According to DFT (PBEsol), Hf substituting for Nb in NbRhCu4 (space group F-43m) (1 in 4) has a substitutional energy of -1.14 eV. At the MS2 level, InAl3P2Sb2 (space group C2) shows a me* of 0.38 m₀.